Calculated properties

We ran PBEsol on S_Ru substitution at the Σ3 (112)[1-10] STGB in CsCl-type RuAl (solute concentration per unit boundary area: 1.15 nm⁻²) (remark: not checked against measurements) and found that its segregation energy from the same sort of site in bulk RuAl (negative if bound) (most stable site) is -1.00 eV.